isolated slab with 3 metal-atom layers built from bulk non-polar Pbcn HfO2 in the (101) orientation, indexed on a 4.9 × 5.7 × 5.2 Å cell, bare; r2SCAN+rVV10 (remark: not checked against measurements); E_rel of the parent crystal (reference: bulk monoclinic P21/c): 120.4 meV per cation
substrate-free Hf0.5Zr0.5O2 film 3 cation layers thick, cut parallel to the (101) plane of the tetragonal P42/nmc crystal, indexed on a 3.6 × 3.6 × 5.2 Å cell, Hf and Zr in alternate planes, bare; one-shot HSE06 on r2SCAN+rVV10 orbitals and geometries (remark: not checked against measurements); E_rel of the parent crystal (reference: bulk monoclinic P21/c): 125.9 meV per cation
slab model of the orthorhombic Pca21 ZrO2 (001) surface (free-standing, 6 cation layers), polar axis c, with 2 × (O added as a peroxide) on each face per 27 Å² cell, faces named by its polarization as cut; one-shot HSE06 on r2SCAN+rVV10 orbitals and geometries (remark: not checked against measurements); E_rel of the parent crystal (reference: bulk monoclinic P21/c): 62.4 meV per cation